First-principles data

Within ωB97M-V//ωB97X-D3(BJ), the gas-phase ion-pair formation e⁻ + GeH(NMe2) → GeH⁻ + NMe2⁺ (rearranged) + e⁻ (remark: not checked against measurements) is found to have a 0 K thermochemical threshold energy of 7.96 eV.
Within CCSD(T)//ωB97X-D3(BJ), the gas-phase ion-pair formation e⁻ + AlCl2(dmp) → AlCl2⁻ + dmp⁺ (rearranged) + e⁻ (dmp: 3-dimethylaminopropyl) (remark: not checked against measurements) is found to have a 0 K thermochemical threshold energy of 7.42 eV.
the gas-phase dissociative electron attachment e⁻ + Mo(MeCp)(CO) → Mo(CO) + MeCp⁻ was studied in CCSD(T)//ωB97X-D3(BJ) (remark: not checked against measurements; some of this molecule's thresholds have a large triples correction; a ground state's spin is unsure), where its 0 K thermochemical threshold energy equals 2.67 eV.
Within B2GP-PLYP-D3(BJ)//ωB97X-D3(BJ), the gas-phase ion-pair formation e⁻ + Co(CO)2(NO)(SMe2) → Co(CO)2(SMe2)⁺ + NO⁻ + e⁻ (remark: not checked against measurements) is found to have a 0 K thermochemical threshold energy of 7.70 eV.
the gas-phase dissociative electron attachment e⁻ + BPhCl2 → BPhCl + Cl⁻ was studied in ωB97M-V//ωB97X-D3(BJ) (remark: not checked against measurements), where its 0 K thermochemical threshold energy equals 1.75 eV.
the gas-phase dissociative electron attachment e⁻ + PMe2(OiPr) → PMe2 + OiPr⁻ was studied in ωB97M-V//ωB97X-D3(BJ) (remark: not checked against measurements), where its 0 K thermochemical threshold energy equals 1.98 eV.
the gas-phase dissociative ionization e⁻ + AuCl(PF3) → AuCl + PF3⁺ + 2 e⁻ was studied in CCSD(T)//ωB97X-D3(BJ) (remark: not checked against measurements), where its 0 K thermochemical threshold energy equals 13.71 eV.
the gas-phase dissociative electron attachment e⁻ + Si(GeH3)(NMe2)3 → Si(NMe2)3⁻ + GeH3 was studied in ωB97M-V//ωB97X-D3(BJ) (remark: not checked against measurements), where its 0 K thermochemical threshold energy equals 2.13 eV.
Within CCSD(T)//ωB97X-D3(BJ), the gas-phase ion-pair formation e⁻ + InMe(OtBu) → In(OtBu)⁺ + CH3⁻ + e⁻ (remark: not checked against measurements) is found to have a 0 K thermochemical threshold energy of 8.84 eV.
the gas-phase dissociative electron attachment e⁻ + Ti(OMe)4(OMe2) → Ti(OMe)3(OMe2)⁻ (as loosely held pieces) + OCH3 was studied in PBE0-D3(BJ)//ωB97X-D3(BJ) (remark: not checked against measurements), where its 0 K thermochemical threshold energy equals 3.94 eV.
Within B2GP-PLYP-D3(BJ)//ωB97X-D3(BJ), the gas-phase dissociative electron attachment e⁻ + ZrH(vinyl)3 → Zr(vinyl)3⁻ (rearranged) + H (remark: not checked against measurements; a ground state's spin is unsure) is found to have a 0 K thermochemical threshold energy of 2.46 eV.
Within PBE0-D3(BJ)//ωB97X-D3(BJ), the gas-phase dissociative electron attachment e⁻ + MoF5(hmds) → MoF4(hmds)⁻ + F (hmds: bis(trimethylsilyl)amido) (remark: not checked against measurements) is found to have a 0 K thermochemical threshold energy of 0.62 eV.
the gas-phase dissociative ionization e⁻ + V(NtBu)I3 → VI3 + NtBu⁺ (rearranged) + 2 e⁻ was studied in ωB97M-V//ωB97X-D3(BJ) (remark: not checked against measurements; the double hybrid and the other functionals disagree), where its 0 K thermochemical threshold energy equals 9.63 eV.
Within PBE0-D3(BJ)//ωB97X-D3(BJ), the gas-phase dissociative ionization e⁻ + SbCl2(NHtBu) → SbCl(NHtBu)⁺ + Cl + 2 e⁻ (remark: not checked against measurements) is found to have a 0 K thermochemical threshold energy of 10.24 eV.
the gas-phase dissociative ionization e⁻ + Sc(vinyl)3 → Sc(vinyl)2 + C2H3⁺ + 2 e⁻ was studied in ωB97M-V//ωB97X-D3(BJ) (remark: not checked against measurements; unsure, as CCSD(T) disagrees), where its 0 K thermochemical threshold energy equals 12.05 eV.
the gas-phase dissociative electron attachment e⁻ + ScCp2(SH) → ScCp2 + SH⁻ was studied in PBE0-D3(BJ)//ωB97X-D3(BJ) (remark: not checked against measurements), where its 0 K thermochemical threshold energy equals 1.59 eV.